Computed values

Y3SbO7 in No. 63, negative charge carriers (e⁻) by r2SCAN+SOC → Seebeck coefficient at 900 K (doping 1e+18 per cm³) -570 μV/K, Seebeck coefficient at 900 K (doping 1e+19 per cm³) -373 μV/K, Seebeck coefficient at 900 K (doping 1e+20 per cm³) -187 μV/K, Seebeck coefficient at 900 K (doping 1e+21 per cm³) -56 μV/K
GaTiSbO6 in No. 102, at 300 K by DFT (r2SCAN) → frequency below which heat is carried (50%) 87 cm-1, frequency below which heat is carried (90%) 213 cm-1